Within PBEsol on HSE06 geometries, N<sub>i</sub> in cubic BN (charge 0, spin 1/2, about D2 symmetry, nucleus: B with 4 N at 1.56 to 1.58 Å, 2.87 Å from the atom with the most spin, mean of 4 alike) is found to have an isotropic ¹¹B hyperfine coupling constant of -0.28 MHz, a b(¹¹B) (A∥ = a + 2b) of 0.69 MHz, a ¹¹B quadrupolar coupling constant C<sub>Q</sub> of -0.13 MHz and a Voronoi spin population of the atom of 0.000 electrons.